DFT results

| Crystal | Symmetry | Case | Method | Remark | Result |
|---|---|---|---|---|---|
| hydroxylated α-Al2O3(0001), with 15.3 bridging OH per nm² | - | surface O atom (bonded to 2 Al, and to Mo of the adsorbate; accepting an H bond from O; 0.1 Å above the adsorbate-free surface's top heavy atom) beside the adsorbed product of the step O-H* + Mo(NtBu)2(NMe2)2 → O-Mo(NtBu)2(NMe2)* + HNMe2, coverage 0.73 per nm² | r2SCAN on r2SCAN+rVV10 geometries | the product may have lower forms | Bader charge on O in the ground state -1.35 e; O Bader charge (core-hole state, incl. hole charge) -0.84 e |
| silylated SiO2 (α-cristobalite, (101) face) with 2.4 –OSi(CH₃)₃ and 2.4 residual OH per nm² | - | O atom (in a molecule with no bond to the surface; bonded to H and C; donating an H bond to O) of intact adsorbed HCOOH, θ = 0.61 nm⁻² | r2SCAN on r2SCAN+rVV10 geometries | one of several forms of this termination; at best metastable, as a reacted form is lower | Bader charge on O in the ground state -1.24 e; O Bader charge (core-hole state, incl. hole charge) -0.74 e; number of electrons gained by the adsorbate on core-hole formation from Bader analysis, which overestimates the charge transfer 0.12 |
| monoclinic hafnium dioxide | No. 14 | Cu(i), in the q = +3 charge state | r2SCAN meta-GGA | - | avg. Bader charge (4 O sites, 1.8 Å from defect center) -1.17 e; avg. Bader charge (2 Hf sites, 2.6 Å from defect center) 2.61 e; avg. Bader charge (2 O sites, 2.6 Å from defect center) -1.36 e; avg. Bader charge (2 Hf sites, 3.0 Å from defect center) 2.67 e; avg. Bader charge (2 O sites, 3.1 Å from defect center) -1.36 e; avg. Bader charge (2 Hf sites, 3.3 Å from defect center) 2.66 e |